Calculated properties

According to r²SCAN, LuZr2SbO4 (space group P4/mmm) has a magnetic moment of 0.00 μB per atom.
At the GGA-PBE level, the potassium gadolinium telluride KGdTe2 (space group R-3m, rhombohedral) shows a magnetic moment of 0.00 μB per atom.
When CuMoO4 (P-1) is measured, the formation enthalpy is -226.6 kcal/mol, or -1.638 eV/atom. According to r²SCAN, cupric molybdate (space group I41/a, tetragonal) has a formation energy of -1.53 eV per atom.
According to r²SCAN+U, the lithium copper cobalt fluoride LiCuCoF6 (space group Cmmm, orthorhombic) has a magnetic moment of 0.00 μB per atom.